When interstitial Fe in monoclinic HfO2 in P21/c (net spin 2 μB at charge 0 and 1 μB at charge -1) is calculated with DD-r²SCAN, the transition level above valence band (0/-1) is 5.78 eV and the transition level below conduction band (0/-1) is 0.80 eV.
We ran HISS on a complex of a C vacancy and Si-site vanadium in 4H-silicon carbide (on the hexagonal site of C and the hexagonal site of Si, net spin 0 μB at charge -1 and 1 μB at charge -2, in a metastable form at charge -2) (remark: this method missed its lab check) and found that its transition level above valence band (-1/-2) is 2.93 eV and its transition level below conduction band (-1/-2) is 0.75 eV.
When O-site N in zircon-type hafnium silicate (net spin 0 μB at charge +5 and 1 μB at charge +4, in a metastable form at charge +4) is calculated with DFT (r2SCAN) (remark: it has rearranged away from the named sites; the same atoms are lower as another defect; an unsure charge correction; this method missed its lab check), the transition level above valence band (+5/+4) is 1.33 eV and the transition level below conduction band (+5/+4) is 4.67 eV.
When a complex of an O vacancy and Hf-site Mg in ordered Hf$_{0.5}$Zr$_{0.5}$O$_2$ in No. 7 (on the O site with 2 Hf + 1 Zr neighbours at a mean 2.11 Å, net spin 0 μB at charge +2 and 1 μB at charge +1) is calculated with DFT (r2SCAN) (remark: one charge is never the lowest (negative U); this method missed its lab check), the transition level above valence band (+2/+1) is 0.25 eV and the transition level below conduction band (+2/+1) is 4.21 eV.